Si migration via Si³⁺–O–Si⁴⁺ at the Si(110)/SiO2 interface (model C, crossing 13, Si–O–Si bond angle 136°) under +3.2% strain
functional: HSE06 (VASP, on relaxed structures)
formation energy with respect to the atom in crystalline silicon: 2.49 eV
energy difference for the hop (final minus initial): 0.073 eV